Calculated properties

formula & theory & remark & result \\
\hline
Sr2B2O5 (001) deposited on SiC (110) (F-43m) & r2SCAN+rVV10 & - & work of separation (WoS) 1.34 J/m^2; shortest nearest-neighbor distance across the interface 1.75 Å; interface dipole potential step ΔV -3.65 eV \\
RuAl (110) deposited on ZrS3 (001) & r2SCAN+rVV10 & this method failed a lab check: work of separation & work of separation (WoS) 1.81 J/m^2 \\
P-4m2 AlInAs2(112) [zincblende (110)] on P-4m2 InGaAs2(112) [zincblende (110)], fit 2 & r2SCAN+rVV10 & - & interfacial separation energy per unit area 1.59 J/m^2; distance between the closest film and substrate atoms 2.47 Å; interfacial dipole shift 0.01 eV \\
AgGaSe2 (101) deposited on SiC (110) (F-43m) & r2SCAN+rVV10 & - & work of separation (WoS) 1.28 J/m^2; shortest nearest-neighbor distance across the interface 1.99 Å; interface dipole potential step ΔV -0.23 eV \\
IrAs3 (100) deposited on MoO3 (100) & r2SCAN+rVV10 & - & work of separation (WoS) 0.31 J/m^2; shortest nearest-neighbor distance across the interface 1.85 Å; interface dipole potential step ΔV -1.54 eV \\
IrO2 (110) deposited on PtO2 (110) & r2SCAN+rVV10 & this method failed a lab check: work of separation & work of separation (WoS) 3.75 J/m^2 \\
I-42d CuAlS2(101) on P-4m2 AlInP2(100) [zincblende (110)] & r2SCAN+rVV10 & - & work of separation (WoS) 1.12 J/m^2; shortest nearest-neighbor distance across the interface 2.18 Å; interface dipole potential step ΔV 0.01 eV \\
ZrRu (100) deposited on KLaO2 (10-14) & r2SCAN+rVV10 & this method failed a lab check: work of separation & work of separation (WoS) 1.24 J/m^2 \\
P21/c MoO2(010) on I4/mcm CuAl2(110) & r2SCAN+rVV10 & - & work of separation (WoS) 2.49 J/m^2; shortest nearest-neighbor distance across the interface 1.81 Å; Φ(MoO2) − Φ(CuAl2) 1.63 eV \\
Bi4O7 (010) deposited on Ge (111) & r2SCAN+rVV10 & - & work of separation (WoS) 1.43 J/m^2; shortest nearest-neighbor distance across the interface 1.77 Å; interface dipole potential step ΔV -0.73 eV \\
GaO2H (100) deposited on SnO2 (110) & r2SCAN+rVV10 & - & work of separation (WoS) 1.01 J/m^2; shortest nearest-neighbor distance across the interface 1.00 Å; interface dipole potential step ΔV -0.29 eV \\
Cu (100) deposited on La3TaO7 (100) & r2SCAN+rVV10 & this method failed a lab check: work of separation & work of separation (WoS) 0.72 J/m^2 \\
CrB4 (100) deposited on Mo2N (101) & r2SCAN+rVV10 & - & work of separation (WoS) 5.94 J/m^2; shortest nearest-neighbor distance across the interface 2.12 Å; Φ(CrB4) − Φ(Mo2N) 1.85 eV \\
Au (100) deposited on InSe (0001) (P-6m2) & r2SCAN+rVV10 & this method failed a lab check: work of separation & work of separation (WoS) 0.59 J/m^2 \\
Ca (111) deposited on MgSiAs2 (110) & r2SCAN+rVV10 & this method failed a lab check: work of separation & work of separation (WoS) 1.65 J/m^2 \\
Ti3InN (110) deposited on cubic CdS (110) & r2SCAN+rVV10 & this method failed a lab check: work of separation & work of separation (WoS) 2.91 J/m^2 \\
AlAs (110) deposited on ZnAl2Te4 (100) & r2SCAN+rVV10 & - & work of separation (WoS) 0.28 J/m^2; shortest nearest-neighbor distance across the interface 2.59 Å; interface dipole potential step ΔV -0.32 eV \\
Pd2Si (10−11)–CuZn (110) interface & r2SCAN+rVV10 & - & interfacial cleavage energy 2.71 J/m^2; work of adhesion (limited to the metal's work of cohesion) 2.71 J/m^2; contact angle 47 deg; equilibrium interfacial distance d0 1.64 Å \\
AgSbF6 (110) deposited on InSb (110) & r2SCAN+rVV10 & - & work of separation (WoS) 0.69 J/m^2; shortest nearest-neighbor distance across the interface 2.36 Å; interface dipole potential step ΔV 1.87 eV \\
R-3m Bi2Te3(0001) on I-42d AgInTe2(110) & r2SCAN+rVV10 & - & work of separation (WoS) 0.19 J/m^2; shortest nearest-neighbor distance across the interface 3.53 Å; interface dipole potential step ΔV 0.02 eV \\
Al(001) on NiSi2(111) (fluorite structure) & r2SCAN+rVV10 & this method failed its lab check & interfacial cleavage energy 1.81 J/m^2; work of adhesion (limited to the metal's work of cohesion) 1.81 J/m^2; contact angle 59 deg \\
Ca3SiO (110) deposited on Sr2NBr (0001) & r2SCAN+rVV10 & - & work of separation (WoS) 0.64 J/m^2; shortest nearest-neighbor distance across the interface 2.93 Å; interface dipole potential step ΔV -0.94 eV \\
Fm-3m Ag(111) on Pm-3m ScAl3(111) & r2SCAN+rVV10 & - & work of separation (WoS) 2.44 J/m^2; shortest nearest-neighbor distance across the interface 2.74 Å; Φ(Ag) − Φ(ScAl3) 0.11 eV \\
SrAg5 (0001) deposited on Na3As (0001) & r2SCAN+rVV10 & this method failed a lab check: work of separation & work of separation (WoS) 0.77 J/m^2 \\
InP (110) deposited on NdScO3 (001) & r2SCAN+rVV10 & - & work of separation (WoS) 1.33 J/m^2; shortest nearest-neighbor distance across the interface 2.15 Å; interface dipole potential step ΔV 1.36 eV \\
TiSe2 (0001) deposited on TeO2 (101) & r2SCAN+rVV10 & this method failed a lab check: work of separation & work of separation (WoS) 0.26 J/m^2 \\
Fd-3m YRh2(110) on P21/m ZrS3(001) & r2SCAN+rVV10 & this method failed a lab check: work of separation & work of separation (WoS) 2.14 J/m^2 \\
Fm-3m PbS(110) on I4/mmm Bi2O2Se(103) & r2SCAN+rVV10 & - & work of separation (WoS) 0.68 J/m^2; shortest nearest-neighbor distance across the interface 2.34 Å; interface dipole potential step ΔV -0.13 eV \\
SiGe (110) deposited on CuScO2 (11-20) & r2SCAN+rVV10 & - & work of separation (WoS) 1.50 J/m^2; shortest nearest-neighbor distance across the interface 1.70 Å; interface dipole potential step ΔV 2.12 eV \\
P42/nmc HfO2(101) on R-3m Bi2Te2S(0001) & r2SCAN+rVV10 & - & work of separation (WoS) 0.39 J/m^2; shortest nearest-neighbor distance across the interface 2.97 Å; interface dipole potential step ΔV 0.29 eV \\
Ir(001) on ZnWO4(010) (wolframite structure) & r2SCAN+rVV10 & this method failed a lab check: a work of adhesion's change between two substrates & interfacial cleavage energy 1.12 J/m^2; work of adhesion (limited to the metal's work of cohesion) 1.12 J/m^2; contact angle 133 deg \\
Pca21 HfO2(210) on Ibam SiSe2(100) & r2SCAN+rVV10 & - & work of separation (WoS) 0.27 J/m^2; shortest nearest-neighbor distance across the interface 2.79 Å; interface dipole potential step ΔV 0.30 eV \\